{"compound": "Al3CuNiRu", "space_group": "Amm2", "method": "MACE-MPA-0 (machine-learned potential)", "lowest zone-center optical phonon frequency (negative if imaginary) [cm-1]": 103.5}
{"compound": "InCuMg", "space_group": "F-43m", "method": "DFT-PBEsol", "lowest zone-center optical phonon frequency (negative if imaginary) [cm-1]": 154.4, "λep": 0.287, "electron mean free path at 300 K [nm]": 20.01}
{"compound": "AcNaSbH", "space_group": "P-6m2", "system": "uniaxially strained by +1% along [0001]", "method": "DFT-HSE06", "lowest zone-center optical phonon frequency (negative if imaginary) [cm-1]": 65.33}
{"compound": "PtWZr6", "space_group": "I4/mmm", "system": "uniaxially strained by -1.6% along [110]", "method": "DFT-PBEsol", "lowest zone-center optical phonon frequency (negative if imaginary) [cm-1]": 98.55}
{"compound": "CuPd2Cd", "space_group": "Fm-3m", "method": "DFT-PBEsol", "lowest zone-center optical phonon frequency (negative if imaginary) [cm-1]": 144.1}
{"compound": "Zr2CSn", "space_group": "R-3m", "method": "DFT-HSE06", "lowest zone-center optical phonon frequency (negative if imaginary) [cm-1]": 88.26}
{"compound": "BeHgZnS3", "space_group": "Imm2", "system": "+1.5% biaxial strain in the (100) plane, other dimensions held", "method": "DFT-PBEsol", "lowest zone-center optical phonon frequency (negative if imaginary) [cm-1]": 39.47}
{"compound": "TlCuSe2", "space_group": "P-4m2", "method": "DFT (LDA)", "lowest zone-center optical phonon frequency (negative if imaginary) [cm-1]": 44.57}
{"compound": "Zn2BeSeTeS", "space_group": "Cm", "method": "DFT-PBEsol", "lowest zone-center optical phonon frequency (negative if imaginary) [cm-1]": 45.28, "one-third of the trace of the high-frequency dielectric tensor": 7.210, "n_avg (long-wavelength limit, mean over directions)": 2.685}
{"compound": "GaAlSb2", "space_group": "Pmc21", "method": "DFT-r2SCAN", "lowest zone-center optical phonon frequency (negative if imaginary) [cm-1]": 43.84, "average lattice thermal conductivity at 300 K [W/mK]": 38.38, "average lattice thermal conductivity of the isotopically pure crystal at 300 K [W/mK]": 39.14}
{"compound": "MgHg4Se2Te3", "space_group": "R3m", "system": "on the lattice of CdHg4Se2Te3", "method": "MACE-MPA-0 (machine-learned potential)", "lowest zone-center optical phonon frequency (negative if imaginary) [cm-1]": 17.54}
{"compound": "Bi3Pd2Fe2Zr4Sb", "space_group": "C2", "system": "cell parameters taken from Zr4Fe2Ni2Bi3Sb", "method": "DFT-PBEsol", "lowest zone-center optical phonon frequency (negative if imaginary) [cm-1]": 85.46}
{"compound": "In2PAs", "space_group": "P3m1", "method": "DFT-r2SCAN", "lowest zone-center optical phonon frequency (negative if imaginary) [cm-1]": 38.41}
{"compound": "AlGaInN3", "space_group": "P3m1", "system": "-2% (11-20) biaxial strain", "method": "DFT-PBEsol", "lowest zone-center optical phonon frequency (negative if imaginary) [cm-1]": 89.74, "average lattice thermal conductivity at 300 K [W/mK]": 65.45, "lattice thermal conductivity κ⊥ (normal to c) at 300 K [W/mK]": 78.58, "c-axis lattice thermal conductivity at 300 K [W/mK]": 39.19, "average lattice thermal conductivity of the isotopically pure crystal at 300 K [W/mK]": 67.25}
{"compound": "AlTaZr", "space_group": "Imma", "method": "PET-OMAD-S (machine-learned potential)", "lowest zone-center optical phonon frequency (negative if imaginary) [cm-1]": 82.33}
{"compound": "CoLaH6", "space_group": "R-3m", "system": "(0001) plane strained biaxially by -1.5%, remaining dimensions unchanged", "method": "DFT (LDA)", "lowest zone-center optical phonon frequency (negative if imaginary) [cm-1]": 117.8, "one-third of the trace of the high-frequency dielectric tensor": 8.964, "n_avg (long-wavelength limit, mean over directions)": 2.994, "signed birefringence (nε − nω)": 0.028}